When a free-standing 2D crystal of vanadium disulfide is calculated with PBE+D3(BJ), the WF is 5.89 eV. When ordered Zn$_{0.5}$Cd$_{0.5}$Te (space group P3m1) (superlattice with 4/4 periodicity) is calculated with GLLB-SC, the m$_e$* is 0.08 m₀. When ordered Cd$_{0.5}$Hg$_{0.5}$S$_{0.5}$Te$_{0.25}$Se$_{0.25}$ (space group Pm) (superlattice with 1/1 periodicity) is calculated with PBE, the mean atomic volume is 29.8 A^3/atom. We ran PBE on anatase-type zirconia and found that its total (electronic + ionic) dielectric constant is 16.8. Measurements on ZrO2 (phase not stated) find a static permittivity of 24.